Calculated properties

low-cristobalite SiO2 (101) facet terminated by single silanols at 4.9/nm², C atom (in C12H34N4Zr; bonded to 3 H and N; C-N 1.46 Å; one of 3 alike) of reacted Zr(NEtMe)4 (turned into C12H34N4Zr (with H2 from the slab, on O)), 0.61 nm⁻² coverage | HSE06 ΔSCF on r²SCAN+rVV10 geometries (remark: not checked against measurements; other products may be lower) | ΔBE C 1s vs. isolated Zr(NEtMe)4 molecule (C bonded to 3 H and N, 4-atom average): 0.30 eV
reaction Ti(CH3)2Cp2* → Ti(CH3)2(Cp)* + (Cp)* on Si-terminated C54-TiSi2(111) precovered with 8.8 Si per nm², surface cell area 1.82 nm² | harmonic transition-state theory on optB88-vdW//rev-vdW-DF2 (remark: the same calculation in rev-vdW-DF2 missed its lab check on clean surfaces' barriers; a pose with a barely broken bond is lower; an adsorbed state may be short-lived; the search may have missed a lower arrangement of the layer; may be too fast, as any rise to the separated fragments isn't counted) | log10 of the rate constant of the forward reaction in s⁻¹ at 200 °C: -1.2 | log10 of the rate constant of the forward reaction in s⁻¹ at 300 °C: 1.1 | log10 of the rate constant of the forward reaction in s⁻¹ at 400 °C: 2.8
aminated m-HfO2(001) surface with bridging NH2 and bridging OH coverages of 3.8 and 3.8 nm⁻², respectively, C atom (bonded to H and 2 C; one of 5 alike) of intact adsorbed aniline, 0.95 nm⁻² coverage | HSE06 ΔSCF on r²SCAN+rVV10 geometries (remark: not checked against measurements; the surface is metastable, as it has a lower form) | core-level C 1s binding-energy shift relative to C bonded to H and 2 C in gaseous aniline, a mean over 5 such atoms: -0.45 eV
gaseous FeCpEt(CO)2, name: dicarbonyl(cyclopentadienyl)(ethyl)iron | binary-encounter-Bethe (BEB) theory on Hartree-Fock orbitals with an ωB97M-V threshold (remark: not checked against measurements) | maximum total ionisation cross section by electron impact: 23.8 Å² | energy of the electron-impact ionisation cross-section maximum: 86 eV
rhombohedral dibismuth triselenide, hydrogen-for-selenium substitution (H_Se), at the 6c position, 3 × Bi at ⟨d⟩ = 2.85 Å | HSE06 + a hydrogenic model with r²SCAN's band mass (remark: spin-orbit coupling matters here, and is left out; this method missed its lab check) | donor level (+1/0) above Ev: 0.84 eV | donor level (+1/0) below Ec: 0.00 eV
WC (tungsten monocarbide) (P-6m2), WC-type, equal tensile stress in all directions | RPBE (remark: not checked against measurements; in r2SCAN an instability sets in before the peak) | theoretical strength in hydrostatic tension at the first true-stress peak: 60.3 GPa | average linear strain (engineering) at peak stress: 16 %
amorphous Ga-Zn oxide (Ga:Zn = 2:1), Zn atom (with a share of the trapped electrons; neighbours O at 1.89, 1.98 and 2.48 Å; nearest metal Ga at 2.30 Å; 4.29 Å from the defect) at an O vacancy holding one H (charge -1; as H on metal; the missing O was bonded to 3 Ga; nearest metals Ga at 1.5 Å, Ga at 2.0 Å, Zn at 2.7 Å, Ga at 2.8 Å and Zn at 3.4 Å) | r2SCAN meta-GGA (remark: a learned potential made the glass; metals trap two of the electrons) | change in s-orbital occupation in the atomic sphere relative to the same atom in the defect-free structure: 0.19
TaAs (tantalum monoarsenide) (I41md), freestanding 1.17 nm (001) film, 8 atomic layers thick, inequivalent surfaces, Ta-terminated top covered by an ordered nitrogen overlayer at 8.4 atoms nm⁻² | r2SCAN meta-GGA | relaxed interlayer spacing d_1,2 (layers numbered from the top): 1.237 Å | relaxed interlayer spacing d_2,3 (layers numbered from the top): 1.902 Å | relaxed interlayer spacing d_3,4 (layers numbered from the top): 0.987 Å
a-Si3N4 with NH2 and NH surface densities of 4.3 and 4.3 nm⁻², band of the antisymmetric N-H stretch of hydrogen-bonded NH2 bonded to Si (one mode per cell) at the reacting site before the step N-H* + HfCl4 → N-HfCl3* + HCl, cell area 1.2 nm² | DFT (PBEsol) (remark: not checked against measurements; one small patch, and a learned potential made the glass) | out-of-plane IR intensity per cell: 2.4 km/mol
wurtzite gallium mononitride, boron–indium complex (B_Ga–In_Ga), charge +1, spin 1/2, about C1 symmetry, nucleus: In with 4 N at 2.09 to 2.16 Å, part of the defect, 3.83 Å from the atom with the most spin | PBEsol on HSE06 geometries (remark: the isotropic part lacks core polarization) | Fermi contact hyperfine parameter a of ¹¹⁵In: -6.22 MHz | ¹¹⁵In anisotropic HF coupling A_aniso (A∥ = A_iso + 2A_aniso): -0.02 MHz
H-terminated Si(111) with 5.2 H per nm² replaced by Br, one impact of a neutral 25 eV Ar atom, impinging normally, impact parameters 0.73 Å (Br, 2.2 Å above the top) and 0.72 Å (Si, at the top), slab 0 K, depth below the host's uppermost atom, negative if above | r²SCAN molecular dynamics (remark: one trajectory, not a mean) | projectile depth in the 39.4 fs snapshot: -3.30 Å | projectile depth in the 49.8 fs snapshot: -3.40 Å | projectile depth in the 62.9 fs snapshot: -3.75 Å | projectile depth in the 76.1 fs snapshot: -4.32 Å | projectile depth in the 87.1 fs snapshot: -4.84 Å | projectile depth in the 98.1 fs snapshot: -5.36 Å
Re + Os system (two neutral atoms in free space), lowest electronic state found, head-on collision, vs. center-of-mass energy | scalar-relativistic ωB97M-V (remark: not checked against measurements; lacks spin-orbit coupling, which matters here) | classical turning point at 1 eV: 1.774 Å | classical turning point at 3 eV: 1.706 Å | classical turning point at 10 eV: 1.586 Å | classical turning point at 30 eV: 1.422 Å | classical turning point at 100 eV: 1.205 Å